Q: What does HSE give for vanadium at an interstitial site in silicon (Si) (charge +1, spin 2, about D2d symmetry, nucleus: Si with 4 Si at 2.35 to 2.36 Å, 6.1 Å from the atom with the most spin, mean of 8 alike) (remark: the ground state is unsure)?
A: The atomic spin population (Voronoi partitioning) is 0.006 electrons, the atomic s spin population ρ_s (PAW sphere) is 0.001 electrons and the net p-electron spin within the atom's projector augmented-wave sphere is 0.002 electrons.

Q: What does HSE give for the F–vacancy complex (FO–VGa) in monoclinic gallium oxide (charge 0, spin 1, on the Ga site with 4 O at a mean 1.84 Å and the O site with 3 Ga at a mean 1.91 Å, about C1 symmetry, nucleus: F with 2 Ga at 1.95 to 1.97 Å, part of the defect, 6.33 Å from the atom with the most spin)?
A: The atomic spin population (Voronoi partitioning) is 0.001 electrons and the net p-electron spin within the atom's projector augmented-wave sphere is 0.001 electrons.

Q: What does PBEsol on HSE06 geometries give for Ta at an interstitial site (Taᵢ) in β-silicon nitride (charge 0, spin 1/2, about S6 symmetry, nucleus: Si with 4 N at 1.72 to 1.74 Å, 4.55 Å from the atom with the most spin, mean of 6 alike)?
A: The atomic spin population (Voronoi partitioning) is 0.001 electrons.

Q: What does HSE give for the C–vacancy complex (CO–VO) in HZO (HfZrO₄) (Pc, No. 7) (polar orthorhombic phase, Hf and Zr in alternate (001) planes, charge +3, spin 1/2, on the O site with 1 Hf and 2 Zr at a mean 2.11 Å and the O site with 2 Hf and 1 Zr at a mean 2.11 Å, about C1 symmetry, nucleus: Hf with 5 O at 2.05 to 2.11 Å and 1 C at 2.19 Å, 2.19 Å from the atom with the most spin)?
A: The atomic spin population (Voronoi partitioning) is 0.044 electrons, the atomic s spin population ρ_s (PAW sphere) is 0.003 electrons, the net p-electron spin within the atom's projector augmented-wave sphere is 0.008 electrons and the d-projected spin magnetization within the atom's PAW sphere is 0.031 electrons.